{"formula": "ordered AlSe0.875S0.125", "sg": "P3m1, #156", "case": "Cl substituting for Se (site 4 of 7), 1-in-28 replacement", "xc": "MACE-MPA-0+D3(BJ) (machine-learned potential)", "ΔE_sub [eV]": -0.14}